DFT results

zinc metal in P6₃/mmc, hexagonal | r²SCAN+rVV10 | density 7.63 g/cm³ | energy above competing phases 12 meV/atom | cohesive energy 1.67 eV/atom | states at Fermi level 0.18 per eV per atom; vs experiment: Zn (hcp, P63/mmc): cohesive energy 1.35 eV per atom (0 K); Zn (hexagonal close-packed, P63/mmc): density 7.14 g/cm³
InGa3Te4 in P3m1 | r²SCAN+rVV10 | density 5.46 g/cm³ | energy above competing phases 17 meV/atom | cohesive energy 3.12 eV/atom